r2SCAN+DMFT at 600 K with no U on the anions, paramagnetic, from the conductivity under 0.5 eV predicts that trigonal Ti2ScN3 [#164] (double counting: following, bands: r2scan, kelvin: 600, wavelength: 5000) has a ħω_p (DMFT, σ(ω) integrated from 0 to 0.5 eV) of 5.40 eV. r2SCAN+DMFT at 600 K with a fixed double counting, paramagnetic, from the conductivity under 0.5 eV predicts that cubic Mn3Ta [#225] (double counting: fixed, bands: r2scan, kelvin: 600, wavelength: 5000) has a ħω_p (DMFT, σ(ω) integrated from 0 to 0.5 eV) of 4.63 eV. r2SCAN+DMFT at 600 K with no U on the anions, paramagnetic, from the conductivity under 0.5 eV gives triclinic Nb4ZnLi3O12 [#1] a ħω_p (DMFT, σ(ω) integrated from 0 to 0.5 eV) of 2.11 eV. r2SCAN+DMFT at 600 K with no U on the anions, paramagnetic, from the conductivity under 0.5 eV predicts that SmTi4N6 [C2/m] (double counting: following, bands: r2scan, kelvin: 600, wavelength: 633) has a ħω_p (DMFT, σ(ω) integrated from 0 to 0.5 eV) of 3.08 eV. r2SCAN+DMFT at 600 K with no U on the anions, paramagnetic, from the conductivity under 0.5 eV gives orthorhombic Ti4CN3 [#65] (double counting: following, bands: r2scan, kelvin: 600, wavelength: 5000) a ħω_p (DMFT, σ(ω) integrated from 0 to 0.5 eV) of 6.32 eV. r2SCAN+DMFT at 600 K with a fixed double counting, paramagnetic, from the conductivity under 0.5 eV gives tetragonal Fe3Si [#121] a ħω_p (DMFT, σ(ω) integrated from 0 to 0.5 eV) of 4.11 eV. r2SCAN+DMFT at 600 K with a fixed double counting, paramagnetic, from the conductivity under 0.5 eV predicts that tetragonal CoFe3 [#123] has a ħω_p (DMFT, σ(ω) integrated from 0 to 0.5 eV) of 5.46 eV. r2SCAN+DMFT at 600 K with a fixed double counting, paramagnetic, from the conductivity under 0.5 eV gives orthorhombic FeMn3Sc2 [#63] a ħω_p (DMFT, σ(ω) integrated from 0 to 0.5 eV) of 4.09 eV. r2SCAN+DMFT at 600 K with a fixed double counting, paramagnetic, from the conductivity under 0.5 eV predicts that Ni (double counting: fixed, kelvin: 600, wavelength: 555) has a ħω_p (DMFT, σ(ω) integrated from 0 to 0.5 eV) of 6.03 eV. r2SCAN+DMFT at 600 K with a fixed double counting, paramagnetic, from the conductivity under 0.5 eV gives MnGaGe [P4/nmm] a ħω_p (DMFT, σ(ω) integrated from 0 to 0.5 eV) of 3.05 eV. r2SCAN+DMFT at 600 K with no U on the anions and a fixed double counting, paramagnetic, from the conductivity under 0.5 eV predicts that Fe4NdSb12 skutterudite has a ħω_p (DMFT, σ(ω) integrated from 0 to 0.5 eV) of 1.82 eV. r2SCAN+DMFT at 600 K with no U on the anions, paramagnetic, from the conductivity under 0.5 eV gives trigonal Ti3CN2 [#164] (double counting: following, bands: r2scan, kelvin: 600, wavelength: 5000) a ħω_p (DMFT, σ(ω) integrated from 0 to 0.5 eV) of 6.28 eV. r2SCAN+DMFT at 600 K with J = 1.2 eV, no U on the anions and a fixed double counting, paramagnetic, from the conductivity under 0.5 eV predicts that antiperovskite RhFe3N [#221] (j: 1.2, double counting: fixed, bands: r2scan, kelvin: 600, wavelength: 5000) has a ħω_p (DMFT, σ(ω) integrated from 0 to 0.5 eV) of 4.48 eV. r2SCAN+DMFT at 600 K with no U on the anions, paramagnetic, from the conductivity under 0.5 eV gives δ-NbN (double counting: following, bands: r2scan, kelvin: 600, wavelength: 633) a ħω_p (DMFT, σ(ω) integrated from 0 to 0.5 eV) of 9.72 eV. r2SCAN+DMFT at 600 K with a fixed double counting, paramagnetic, from the conductivity under 0.5 eV predicts that trigonal CoFeSi [#164] (double counting: fixed, bands: r2scan, kelvin: 600, wavelength: 5000) has a ħω_p (DMFT, σ(ω) integrated from 0 to 0.5 eV) of 3.37 eV. r2SCAN+DMFT at 600 K with no U on the anions, paramagnetic, from the conductivity under 0.5 eV predicts that monoclinic Ti4ScN6 [#12] (double counting: following, bands: r2scan, kelvin: 600, wavelength: 5000) has a ħω_p (DMFT, σ(ω) integrated from 0 to 0.5 eV) of 3.53 eV.